Computed values

formula & space group & system & measured & functional & remark & result \\
\hline
A-Nd$_{2}$O$_{3}$(0001) deposited on cubic NaF(100) & - & - & - & r2SCAN+rVV10 & - & W$_{sep}$ 0.580 J m-2; minimum distance across the interface d$_{min}$ 2.31 angstrom; interface dipole Δ 1.13 eV \\
hexagonal MoTe$_{2}$(0001) deposited on InSe(0001) (P$\bar{6}$m2) & - & - & - & r2SCAN+rVV10 & - & W$_{sep}$ 0.250 J m-2; minimum distance across the interface d$_{min}$ 3.74 angstrom; interface dipole Δ -0.0872 eV \\
yttrium zirconium nitride (Y$_{3}$Zr$_{2}$N$_{4}$) & P$\bar{3}$m1, #164 & - & - & r2SCAN+rVV10 & - & interfacial adhesion work W$_{adh}$ with Cu(001) at the r²SCAN+rVV10 level 3.30 J m-2 \\
HfTi/HfSiO$_{4}$ gate stack & - & - & - & DFT-r2SCAN & a learned potential made the glass; this method failed a lab check: effective work function on HfO₂ & effective work function (EWF) 4.04 eV \\
Fm-3m Ir2P(110) on Pmc21 InGaN2(100) [wurtzite (11-20)] & - & - & - & r2SCAN+rVV10 & this method failed a lab check: work of separation & W$_{sep}$ 2.00 J m-2 \\
ML MoSe$_{2}$ contacted by HfSiS & - & - & - & r2SCAN+rVV10 & - & work of separation without relaxation 0.304 J m-2; vertical separation d$_{z}$ at the interface 3.40 angstrom; WF of the contact 4.70 eV; vacuum level change (sheet-covered minus bare surface) 0.0779 eV \\
Fm-3m LaSb(100) on Pm-3m SrTiO3(110) & - & - & - & r2SCAN+rVV10 & - & minimum distance across the interface d$_{min}$ 2.26 angstrom; interface dipole Δ -0.129 eV \\
Fm-3m CrN(100) on I41/amd ZrSiO4(110) & - & - & - & r2SCAN+rVV10 with HSE06 band edges & - & valence-band edge of CrN above that of ZrSiO$_{4}$ 3.05 eV; conduction-band edge of CrN above that of ZrSiO$_{4}$ -1.82 eV \\
trigonal Te(10$\bar{1}$0) deposited on tetragonal SnO$_{2}$(101) & - & - & - & r2SCAN+rVV10 & - & W$_{sep}$ 0.476 J m-2; minimum distance across the interface d$_{min}$ 2.14 angstrom; interface dipole Δ -1.07 eV \\
titanium indium antimonide (Ti$_{6}$InSb) & Amm2, #38 & - & - & DFT-r2SCAN & - & volume per atom 18.0 A^3/atom \\
hexagonal Ti(0001) deposited on cubic V$_{3}$Sb(100) & - & - & - & r2SCAN+rVV10 & - & W$_{sep}$ 4.29 J m-2; minimum distance across the interface d$_{min}$ 2.15 angstrom; contact potential difference (CPD) 1.11 eV \\
cubic VN(100) deposited on orthorhombic CsS(101) & - & - & - & r2SCAN+rVV10 & - & minimum distance across the interface d$_{min}$ 2.58 angstrom; interface dipole Δ 3.03 eV \\
SiC(100) (F$\bar{4}$3m) deposited on cubic BaSe(100) & - & - & - & r2SCAN+rVV10 & - & W$_{sep}$ 1.12 J m-2; minimum distance across the interface d$_{min}$ 1.98 angstrom; interface dipole Δ 2.98 eV \\
hexagonal SrPd$_{5}$(10$\bar{1}$0)/rhombohedral KLuS$_{2}$(10$\bar{1}$4) & - & - & - & r2SCAN+rVV10 with HSE06 band edges & this method failed a lab check: a barrier's change between two metals on one substrate & n-type Schottky barrier height 1.76 eV; p-type Schottky barrier height 1.53 eV \\
Ta$_{3}$Lu/SiO$_{2}$ gate stack & - & - & - & r2SCAN with HSE06 band edges & a learned potential made the glass; doubtful & p-type Schottky barrier height 5.78 eV \\
tetragonal LaCuOS(101) deposited on zinc-blende BN(110) & - & - & - & r2SCAN+rVV10 & - & W$_{sep}$ 0.856 J m-2; minimum distance across the interface d$_{min}$ 1.46 angstrom; interface dipole Δ -1.61 eV \\
AlW/Al$_{2}$O$_{3}$ gate stack & - & - & - & r2SCAN with HSE06 band edges & a learned potential made the glass; doubtful & p-type Schottky barrier height 4.64 eV \\
LaGaBi2 & P6/mmm & (0001) surface & - & r2SCAN+rVV10 & - & surface energy σ 0.84 J m-2 \\
I4mm Pb2ZrTiO6(110) [perovskite (100)] on P4mm PbTiO3(100) & - & - & - & r2SCAN+rVV10 & - & W$_{sep}$ 2.31 J m-2; minimum distance across the interface d$_{min}$ 2.01 angstrom; interface dipole Δ -0.169 eV \\
cubic RbAu(110)/tetragonal CuGaSe$_{2}$(110) heterojunction & - & - & - & r2SCAN+rVV10 with HSE06 band edges & - & valence-band edge of RbAu above that of CuGaSe$_{2}$ 0.434 eV; conduction-band edge of RbAu above that of CuGaSe$_{2}$ -0.749 eV \\
TiCuGeAs & P4/nmm & - & - & DFT-r2SCAN & - & shear elastic modulus 71 GPa; Young's modulus 178 GPa \\
cubic CdS(100)/cubic InP(100) heterojunction, coincidence cell 2 & - & - & the interface of InP with CdS: valence band offset 0.77 eV (InP's edge is the higher, (110) face, crystalline CdS on InP(110), photoemission), conduction band offset 0.3 eV (CdS's edge is the higher, (110) face, crystalline CdS on InP(110), photoemission) & r2SCAN+rVV10 with HSE06 band edges & - & valence-band edge of CdS above that of InP -0.592 eV; conduction-band edge of CdS above that of InP 0.136 eV \\
hexagonal Pm(0001) deposited on CsCl-type TiTc(110), coincidence cell 3 & - & - & - & r2SCAN+rVV10 & - & W$_{sep}$ 3.30 J m-2; minimum distance across the interface d$_{min}$ 2.80 angstrom; contact potential difference (CPD) -1.20 eV \\
high-temperature BaGeO$_{3}$(001) deposited on orthorhombic InGaN$_{2}$(110) [wurtzite (10-10)] & - & - & - & r2SCAN+rVV10 & - & W$_{sep}$ 1.47 J m-2; minimum distance across the interface d$_{min}$ 1.98 angstrom; interface dipole Δ -1.79 eV \\
SiO$_{2}$(001) (α-cristobalite structure)/Rh(001) interface & - & - & - & r2SCAN+rVV10 & - & film–substrate separation 1.52 angstrom \\
2D heterostructure ZrNCl/BiI$_{3}$ & - & - & - & r2SCAN+rVV10 with HSE06 band edges & this method failed a lab check: barrier for holes & valence-band edge of BiI$_{3}$ above that of ZrNCl 0.603 eV \\
intermetallic ZrNiAl & P$\bar{6}$2m, #189 & - & - & r2SCAN+rVV10 & - & interfacial adhesion work W$_{adh}$ with Al(111) at the r²SCAN+rVV10 level 3.21 J m-2 \\
cubic CoSi(110) deposited on fcc Cu(111), coincidence cell 2 & - & - & - & r2SCAN+rVV10 & - & W$_{sep}$ 3.07 J m-2; minimum distance across the interface d$_{min}$ 2.21 angstrom; contact potential difference (CPD) 0.173 eV \\
tetragonal BaTiO$_{3}$(110) deposited on cubic BP(110) & - & - & - & r2SCAN+rVV10 & - & W$_{sep}$ 1.55 J m-2; minimum distance across the interface d$_{min}$ 1.45 angstrom; interface dipole Δ -1.83 eV \\
In0.0625Al0.1875Ga0.75N/In0.1875Ga0.8125N on GaN(0001) & - & - & - & HSE06+SOC & - & conduction-band edge of In$_{0.1875}$Ga$_{0.8125}$N above that of In$_{0.0625}$Al$_{0.1875}$Ga$_{0.75}$N -0.598 eV; computed band gap E$_{g}$ of In$_{0.0625}$Al$_{0.1875}$Ga$_{0.75}$N 3.31 eV; computed band gap E$_{g}$ of In$_{0.1875}$Ga$_{0.8125}$N 2.39 eV \\
hexagonal WS$_{2}$(0001)/tetragonal LaOF(101) heterojunction & - & - & - & r2SCAN+rVV10 with HSE06 band edges & - & valence-band edge of WS$_{2}$ above that of LaOF 1.44 eV; conduction-band edge of WS$_{2}$ above that of LaOF -3.45 eV \\
In/BP(001) & - & - & - & r2SCAN with HSE06 band edges & this method failed a lab check: a barrier's change between two contacts on one III–V crystal; this method failed a lab check: a barrier's change between two nitrides or other such compounds on Si or Ge & n-type Schottky barrier height 1.06 eV; p-type Schottky barrier height 0.888 eV \\